Calculated properties

C2H4 on fluorinated anatase TiO2(101), 5.2 terminal + 5.2 bridging F per nm² (coverage 0.86 per nm², intact) was studied in HSE06-D3//r2SCAN+rVV10 (remark: not checked against measurements), where its ΔE_ads (negative means binding) equals -0.27 eV.
Zn(C2H5)2 adsorbed on Ir(111) precovered with 3.1 acac per nm² (1.61 nm² cell, acac: acetylacetonate) was studied in r2SCAN+rVV10//rev-vdW-DF2 (remark: the same calculation in rev-vdW-DF2 missed its lab check on clean surfaces; it may split as it lands; the layer has a lower arrangement that the search missed; the search may have missed a lower arrangement of the layer), where its binding energy to the surface (negative if bound) equals -0.54 eV.
pyridine adsorbed on fluorinated rutile GeO2(110), with 5.6 terminal F and 5.6 bridging F per nm² (coverage 0.93 per nm², intact) was studied in HSE06-D3//r2SCAN+rVV10 (remark: not checked against measurements; the gap nearly closes, so it's sensitive to the cell and method; depends on the slab's thickness), where its ΔE_ads (negative means binding) equals -0.54 eV.
Br2 adsorbed on bare monoclinic HfO2(-111) (coverage 0.76 per nm², intact) was studied in ωB97M-V//r2SCAN+rVV10 (remark: not checked against measurements; at best metastable, as a reacted form is lower in r2SCAN+rVV10), where its ΔE_ads (negative means binding) equals -0.66 eV.
MoF5 adsorbed on the Mo(110) surface precovered with 10.7 × 10^14 CO/cm² (1.12 nm² cell) was studied in optB88-vdW//rev-vdW-DF2 (remark: the same calculation in rev-vdW-DF2 missed its lab check on clean surfaces), where its binding energy to the surface (negative if bound) equals -1.36 eV.
Within rev-vdW-DF2, Ru(Me-amd)2(CO)2 adsorbed on Ru(10-15) precovered with 5.9 O per nm² (1.69 nm² cell, Me-amd: N,N'-dimethylacetamidinate) (remark: this method missed its lab check on clean surfaces; the layer rearranges into a higher form than its reference, and a lower one may exist; the search may have missed a lower arrangement of the layer) is found to have a binding energy to the surface (negative if bound) of -3.88 eV.
Within optB88-vdW//rev-vdW-DF2, atomic Cl adsorbed on Si-terminated Mo3Si(110) precovered with 7.4 Br per nm² (1.35 nm² cell) (remark: the same calculation in rev-vdW-DF2 missed its lab check on clean surfaces) is found to have a binding energy to the surface (negative if bound) of -2.37 eV and an adsorption energy relative to that on the clean surface (positive = destabilized) of 0.94 eV.
Within optB88-vdW//rev-vdW-DF2, Cu(dmap)2 adsorbed on Al/Cu-terminated θ-CuAl2(101) (dmap: 1-dimethylamino-2-propoxide) (remark: the same calculation in rev-vdW-DF2 missed its lab check; a bond is so stretched that an adsorbate may be little more than its pieces; some starts fell apart, so it may be short-lived) is found to have a binding energy to the surface (negative if bound) of -4.36 eV and a formation energy with Cu(s), CH4(g), H2O(g), NH3(g) and H2(g) as reference species of 5.93 eV.
atomic I adsorbed on Si-terminated CoSi2(111) precovered with 2.7 Me-amd per nm² (1.49 nm² cell, Me-amd: N,N'-dimethylacetamidinate) was studied in rev-vdW-DF2 (remark: this method missed its lab check on clean surfaces; the layer rearranges into a lower form than its reference; the layer has a lower arrangement that the search missed), where its binding energy to the surface (negative if bound) equals -2.81 eV.
Within rev-vdW-DF2//r2SCAN+rVV10, hydroxylated bixbyite In2O3(111) (3.4 bridging OH per nm²) with adsorbed N2H4 (coverage 0.56 per nm², intact) (remark: not checked against measurements) is found to have a ΔE_ads (negative means binding) of -1.27 eV.
Within r2SCAN+rVV10, HBr adsorbate on the clean (100) surface of nickel (coverage 1.04 per nm², intact) (remark: this method missed its lab check; at best metastable, as a reacted form is lower in r2SCAN+rVV10) is found to have a ΔE_ads (negative means binding) of -0.56 eV.
Within optB88-vdW//rev-vdW-DF2, HMe-amd adsorbed on Al-terminated Ni2Al3(10-11) (HMe-amd: N,N'-dimethylacetamidine) (remark: the same calculation in rev-vdW-DF2 missed its lab check) is found to have a binding energy to the surface (negative if bound) of -2.69 eV and a formation energy w.r.t. CH4(g) + NH3(g) + H2(g) of 1.80 eV.
Within RPBE//rev-vdW-DF2, atomic Br adsorbed on Si-terminated NbSi2(10-12) precovered with 6.5 Br per nm² (1.53 nm² cell) (remark: the same calculation in rev-vdW-DF2 missed its lab check on clean surfaces; the surface itself rearranges) is found to have a binding energy to the surface (negative if bound) of -1.68 eV and an adsorption energy relative to that on the clean surface (positive = destabilized) of 1.05 eV.
ZnEt2 adsorbed on bare WC(0001), ending in W (coverage 1.14 per nm², intact) was studied in rev-vdW-DF2 (remark: the same calculation in r2SCAN+rVV10 missed its lab check; at best metastable, as a reacted form is lower in r2SCAN+rVV10), where its ΔE_ads (negative means binding) equals -1.63 eV.
Within optB88-vdW//rev-vdW-DF2, RuH2(PF3)4(ads) on RuAl(110) with Al/Ru termination (remark: the same calculation in rev-vdW-DF2 missed its lab check; a pose with a barely broken bond is lower; some starts fell apart, so it may be short-lived) is found to have a binding energy to the surface (negative if bound) of -1.32 eV and an E_form using solid Ru and HF, PH3 and H2 gases as references of -9.58 eV.
Within RPBE//rev-vdW-DF2, CH3C(CH2)NH2 adsorbed on Ni/Si-terminated NiSi(010) (axes b < a < c) (remark: the same calculation in rev-vdW-DF2 missed its lab check) is found to have a binding energy to the surface (negative if bound) of -1.21 eV and a formation energy w.r.t. CH4(g) + NH3(g) + H2(g) of 2.44 eV.
the P-covered (5.5 atoms/nm²), Al/Co-terminated CoAl(110) surface with one Cl adatom added (0.91 nm² cell) was studied in r2SCAN+rVV10//rev-vdW-DF2 (remark: the same calculation in rev-vdW-DF2 missed its lab check on clean surfaces; the energy of spin polarization is rev-vdW-DF2's; the slab's lower magnetic state isn't used), where its binding energy to the surface (negative if bound) equals -2.94 eV and its adsorption energy relative to that on the clean surface (positive = destabilized) equals 1.05 eV.
a NiCl2 adsorbate on Si-terminated NiSi2(111) bearing 7.8 H atoms nm⁻² (1.15 nm² cell) was studied in RPBE//rev-vdW-DF2 (remark: the same calculation in rev-vdW-DF2 missed its lab check on clean surfaces; the layer rearranges into a higher form than its reference, and a lower one may exist; it may split as it lands), where its binding energy to the surface (negative if bound) equals -1.42 eV and its adsorption energy relative to that on the clean surface (positive = destabilized) equals 0.72 eV.
Hf(NMe2)4 adsorbed on bare monoclinic ZrO2(001) (coverage 0.93 per nm², intact) was studied in HSE06-D3//r2SCAN+rVV10 (remark: not checked against measurements; partly dissociated, with a bond stretched by over 18%; the clean slab may have lower forms), where its ΔE_ads (negative means binding) equals -4.88 eV.
ZrCp(NMe2)3 adsorbed on Ge(100)-(2×1), with one H on each dimer atom (coverage 0.78 per nm², intact) was studied in RPBE-D3//r2SCAN+rVV10 (remark: not checked against measurements; at best metastable, as a reacted form is lower in r2SCAN+rVV10), where its ΔE_ads (negative means binding) equals -0.64 eV.
Within ωB97M-V//r2SCAN+rVV10, InMe3 adsorbed on α-quartz SiO2(10-10) with 7.6 vicinal silanols per nm² (coverage 0.76 per nm², intact) (remark: the same calculation in r2SCAN+rVV10 missed its lab check) is found to have a ΔE_ads (negative means binding) of -0.78 eV.
CoCp(CO)2 adsorbed on bare MgO(100) (coverage 0.71 per nm², intact) was studied in HSE06-D3//r2SCAN+rVV10 (remark: not checked against measurements), where its ΔE_ads (negative means binding) equals -0.95 eV.
Rh(EtCp)(CO)2 adsorbed on Rh(111) precovered with 1.3 (EtCp) per nm² (1.57 nm² cell) was studied in rev-vdW-DF2 (remark: this method missed its lab check on clean surfaces), where its binding energy to the surface (negative if bound) equals -3.44 eV.
Within rev-vdW-DF2, SiH2Cl2 on Si-terminated TaSi2(10-12) with 7.9 preadsorbed CH3 per nm² (1.53 nm² cell) (remark: this method missed its lab check on clean surfaces; the surface itself rearranges; an adsorbed state may be short-lived; it may split as it lands; the layer has a lower arrangement that the search missed) is found to have a binding energy to the surface (negative if bound) of -0.38 eV.
pyridine adsorbate on a bare Cu(110) slab (coverage 0.93 per nm², intact) was studied in vdW-DF2 (remark: the same calculation in r2SCAN+rVV10 missed its lab check), where its ΔE_ads (negative means binding) equals -0.88 eV.
SiCl4 adsorbed on Ru/Si-terminated CsCl-type RuSi(110) precovered with 6.2 CO per nm² (0.97 nm² cell) was studied in optB88-vdW//rev-vdW-DF2 (remark: the same calculation in rev-vdW-DF2 missed its lab check on clean surfaces), where its binding energy to the surface (negative if bound) equals -0.62 eV and its adsorption energy relative to that on the clean surface (positive = destabilized) equals -0.11 eV.
adsorbed ScI3 on Al3Sc(111) (mixed Al/Sc termination, Al precoverage 16.4 nm⁻²) (1.16 nm² cell) was studied in r2SCAN+rVV10//rev-vdW-DF2 (remark: the same calculation in rev-vdW-DF2 missed its lab check on clean surfaces; the surface itself rearranges), where its binding energy to the surface (negative if bound) equals -3.07 eV and its adsorption energy relative to that on the clean surface (positive = destabilized) equals 0.64 eV.
Hf(NMe2)4 adsorbed on 4H-SiC(000-1), with one H on each top C atom (coverage 1.02 per nm², intact) was studied in HSE06-D3//r2SCAN+rVV10 (remark: not checked against measurements), where its ΔE_ads (negative means binding) equals -0.95 eV.
Within RPBE//rev-vdW-DF2, NiCl2 on Al/Ni-terminated NiAl(110) in the presence of preadsorbed CH3CH(CH2)CH3 (3.2 × 10¹⁴ cm⁻²) (0.94 nm² cell) (remark: the same calculation in rev-vdW-DF2 missed its lab check on clean surfaces; it may split as it lands) is found to have a binding energy to the surface (negative if bound) of -1.29 eV and an adsorption energy relative to that on the clean surface (positive = destabilized) of 0.71 eV.
Within HSE06-D3//r2SCAN+rVV10, ZrCl4 adsorbed on GaN(10-10) with one OH on each top Ga and one H on each top N (coverage 1.01 per nm², intact) (remark: not checked against measurements) is found to have a ΔE_ads (negative means binding) of -2.61 eV.
Al(C2H5)2I adsorbed on Al/Cu-terminated η2-CuAl (001) (b < c < a axis convention) was studied in optB88-vdW//rev-vdW-DF2 (remark: the same calculation in rev-vdW-DF2 missed its lab check), where its binding energy to the surface (negative if bound) equals -1.98 eV and its E_form using solid Al and CH4, HI and H2 gases as references equals -0.37 eV.
Ni(CO)4 adsorbed on Ni-terminated δ-Ni2Si(100) (axes b < a < c) precovered with 3.8 CO per nm² (1.05 nm² cell) was studied in r2SCAN+rVV10//rev-vdW-DF2 (remark: the same calculation in rev-vdW-DF2 missed its lab check on clean surfaces; the layer rearranges into a higher form than its reference, and a lower one may exist; it may split as it lands), where its binding energy to the surface (negative if bound) equals -1.85 eV.